Calculated properties

r2SCAN+rVV10 gives an unsupported 4-cation-layer (111) slab cleaved from ferroelectric o-Hf0.5Zr0.5O2 (Pca21) (c as the polar axis, Hf and Zr alternating plane by plane, 1 by 2 supercell of area 91 Å² with 1 O²⁻ shifted to its positive face from its negative face) (remark: not checked against measurements) an average bond length in cation layer 1 from the positive polar surface of 2.105 angstrom, an average bond length in cation layer 2 from the positive polar surface of 2.137 angstrom, an average bond length in cation layer 3 from the positive polar surface of 2.138 angstrom and an average bond length in cation layer 4 from the positive polar surface of 2.113 angstrom.

r2SCAN+rVV10 gives an unsupported 6-cation-layer (010) slab cleaved from ferroelectric o-ZrO2 (Pca21) (c as the polar axis, uptake of 2 HF per surface in a 27 Å² cell) (remark: not checked against measurements; sensitive to the arrangement of H) a mean cation–anion bond length in cation layer 1 (numbered from the higher-vacuum-level side) of 2.177 angstrom, a mean cation–anion bond length in cation layer 2 (numbered from the higher-vacuum-level side) of 2.129 angstrom, a mean cation–anion bond length in cation layer 3 (numbered from the higher-vacuum-level side) of 2.140 angstrom, a mean cation–anion bond length in cation layer 4 (numbered from the higher-vacuum-level side) of 2.139 angstrom, a mean cation–anion bond length in cation layer 5 (numbered from the higher-vacuum-level side) of 2.128 angstrom and a mean cation–anion bond length in cation layer 6 (numbered from the higher-vacuum-level side) of 2.171 angstrom.

r2SCAN+rVV10 predicts that an unsupported 6-cation-layer (100) slab cleaved from ferroelectric o-HfO2 (Pca21) (c as the polar axis, uptake of 4 H2O per surface in a 25 Å² cell) (remark: not checked against measurements) has an average bond length in cation layer 1 from the surface (averaged over both surfaces) of 2.127 angstrom, an average bond length in cation layer 2 from the surface (averaged over both surfaces) of 2.131 angstrom and an average bond length in cation layer 3 from the surface (averaged over both surfaces) of 2.131 angstrom.